Computed values

Nb2Mn3Ga in C2 was studied in r2SCAN meta-GGA, where its heat of formation equals -0.18 eV/atom.
Within r2SCAN+U+rVV10, LiTlMnBr₄ in I4̄, no. 82 is found to have a Mn-projected spin moment magnitude from a calculation with spin-orbit coupling of 4.47 Bohr magnetons.
Within r2SCAN meta-GGA, La₂Ir₂Sn in Immm, no. 71 is found to have an imaginary dielectric function ε_2 (interband only) at 3 eV of 17 and an imaginary dielectric function ε_2 (interband only) at 5 eV of 9.1.
Hf₂Ti₂N₃ in C2/m, no. 12 was studied in r2SCAN meta-GGA, where its elastic constant C46 equals -10.2 GPa.
Within r2SCAN meta-GGA, Ca4Mg3Cu2 in C2/m is found to have an unscreened Drude ħω_p of 4.01 eV, a minimum Drude plasma frequency over polarization directions of 3.35 eV, a lowest plasmon frequency of 9.70 eV, a plasmonic figure of merit −ε′/ε″ at 633 nm of 1.6, a solar absorptance α_s (opaque) of 24 % and a luminous transmittance T_lum for a 10 nm thin film of 50 %.
Within r2SCAN meta-GGA, Ca₄IrPt in C2/c, no. 15 is found to have an average atomic basin volume of calcium from Bader analysis of 17.2 Å^3, an average atomic basin volume of iridium from Bader analysis of 39.5 Å^3 and an average atomic basin volume of platinum from Bader analysis of 51.9 Å^3.
Within r2SCAN meta-GGA, SrAl₃Ge in I4mm, no. 107 is found to have a plasma energy of 5.02 eV, a v_F,rms of 6.52 ×10⁵ m/s, a λ × ρ_0 of 14.4 ×10⁻¹⁶ Ω m², a minimum plasma energy ħω_p of 3.49 eV, a maximum plasma frequency of 5.63 eV and a ρλ product along the best axis of 12.0 ×10⁻¹⁶ Ω m².
BaSrAl₄ in Imm2, no. 44 was studied in r2SCAN meta-GGA, where its real part of the dielectric function at 633 nm equals 7.0 and its ε_2 at 633 nm equals 30.
Within r2SCAN meta-GGA, Ca₂PuO₄ in Pbam, no. 55 is found to have a nearest-neighbour Pu–O distance of 2.18 Å and a nearest-neighbour Ca–O distance of 2.31 Å.
Within r2SCAN meta-GGA, Hf₃AlB₈ in P6/mmm, no. 191 is found to have an imaginary dielectric function ε_2 (interband only) at 0.5 eV of 29, an imaginary dielectric function ε_2 (interband only) at 0.75 eV of 34, an imaginary dielectric function ε_2 (interband only) at 1 eV of 33, an imaginary dielectric function ε_2 (interband only) at 1.25 eV of 27, an imaginary dielectric function ε_2 (interband only) at 1.5 eV of 24 and an imaginary dielectric function ε_2 (interband only) at 2 eV of 19.
YAgSn in P6₃mc, no. 186 was studied in r2SCAN meta-GGA, where its reflectance at 450 nm equals 47 %, its reflectance at 550 nm equals 56 %, its reflectance at 633 nm equals 59 % and its reflectance at 650 nm equals 58 %.
Within r2SCAN meta-GGA, SnNb₃S₆ in P6₃/mcm, no. 193 is found to have a bulk modulus K of 64 GPa.
Within r2SCAN meta-GGA, MnNi2AuN in P4/mmm is found to have a colour parameter L* of 75, an a* value of 0.00, a CIELAB b* of 2 and a C* of 2.
K₄Ac₃PuS₈ in R3̄m, no. 166 was studied in r2SCAN+rVV10, where its m*_DOS (electrons) equals 8.8 m₀, its effective density of states in the conduction band at 300 K equals 6.6e+20 cm⁻³, its energy separation to the next conduction band of the same spin equals 0.00 eV, its energy separation to the opposite-spin conduction band minimum equals 0.71 eV, its density-of-states mass m_d* for holes equals 13 m₀ and its effective density of states for holes at T = 300 K equals 1.1e+21 cm⁻³.
Ho2Be2SiO7 in P-421m was studied in r2SCAN meta-GGA, where its modulus of rigidity (G) equals 99.4 GPa, its elastic modulus equals 251 GPa, its Poisson coefficient equals 0.26, its ρ equals 6.52 g/cc, its bulk modulus equals 177 GPa and its universal elastic anisotropy (A_U) equals 0.11.
Within r2SCAN meta-GGA, BaScO₂F in P4/mmm, no. 123 is found to have a conduction-band effective mass of 0.91 m₀.